Simulation summary

Compound, Space group, Theory, Directionally averaged hole effective mass (harmonic mean) [m0]
CdHgZn2Te2Se2, Cm, TASK, 0.268